Computed values

r²SCAN predicts that Zr2CO (R-3m, #166) has a shortest Zr–C bond length of 2.27 Å and a shortest Zr–O bond length of 2.40 Å.